Calculated properties

When TiN in #225 ([100] tensile test at a constant confining pressure of 4 GPa, other stresses relaxed, stress and strain measured from the hydrostatically compressed state) is calculated with RPBE (remark: not checked against measurements; in r2SCAN an instability sets in before the peak), the theoretical tensile strength, taken at the first true-stress peak is 31.4 GPa and the engineering strain corresponding to the ideal tensile strength is 15 %.
We ran HSE06 on r²SCAN geometries on GaAs in F-43m (in tension along [110], other stresses relaxed) (remark: the same calculation in r2SCAN missed its lab check; a rough estimate, from a coarse k-mesh) and found that its ideal tensile strength estimated at the r2SCAN peak strain is 14.1 GPa.
When InP in #216 (tensile loading in the [100] direction, uniaxial stress state) is calculated with HSE06 on r²SCAN geometries (remark: the same calculation in r2SCAN missed its lab check), the ideal tensile strength estimated at the r2SCAN peak strain is 22.1 GPa.
When GaN in #186 (wurtzite-type, stretched along [2-1-13] with transverse and shear stresses relaxed to zero) is calculated with RPBE (remark: the same calculation in r2SCAN missed its lab check), the theoretical tensile strength, taken at the first true-stress peak is 29.5 GPa.
We ran GGA-PBEsol on Ge in #227 (tensile loading in the [211] direction, uniaxial stress state) (remark: the same calculation in r2SCAN missed its lab check) and found that its theoretical tensile strength, taken at the first true-stress peak is 13.2 GPa.
We ran r²SCAN on Ru in #194 (tensile loading in the [0001] direction, uniaxial stress state) (remark: this method missed its lab check; in r2SCAN an instability sets in before the peak) and found that its theoretical tensile strength, taken at the first true-stress peak is 53.2 GPa and its ratio of theoretical strength to Young's modulus (σ_th/E) is 0.090.
When the Σ = 3 (111) symmetric tilt boundary about [1-10] in bcc tungsten decorated with interstitial phosphorus (1 P per 0.17 nm² of GB, tension ⊥ GB, 0 K, fixed lateral cell, 30-site bicrystal, min. lateral size 4.5 Å, GB–GB distance 14 Å) is calculated with RPBE (remark: not checked against measurements; a rearranged structure's, as its atoms slid first; usually a few % past an instability), the ideal tensile strength σ_max (peak normal stress) is 23.3 GPa.
When an ordered alloy with Y substituting for 1 of 6 Al atoms in AlN in #186 (hexagonal wurtzite, P31m-symmetric Al5YN6 cell with no net charge, stretched along [0001], free of lateral and shear stress) is calculated with RPBE (remark: not checked against measurements; earlier instabilities weren't tested), the theoretical tensile strength, taken at the first true-stress peak is 27.2 GPa, the engineering strain corresponding to the ideal tensile strength is 13.6 % and the change in ideal tensile strength relative to the pure host is -23.5 %.